Calculated properties

formula; symmetry; functional; B0 [GPa]; experimental value
TiTaCu2; No. 47; DFT (PBEsol); 167; -
NaCl-type sodium bromide; -; DFT (LDA); 27; bulk modulus 19.6 GPa (single crystal, 298 K, from single-crystal elastic constants)
Sr2AsBr; No. 166; WC; 33; -
AlIn2P2As; No. 119; DFT (PBEsol); 69; -